{"compound": "CsCl-type IrAl", "experiment": "a = 2.985 Å (B2)", "method": "r²SCAN0", "lattice parameter a [Å]": 2.971}
{"compound": "CaC₂", "space_group": "I4/mmm", "experiment": "a = 3.88, c = 6.37 Å (CaC2 I, tI6)", "method": "optB88-vdW", "lattice parameter a [Å]": 3.849, "c-axis lattice parameter [Å]": 6.370}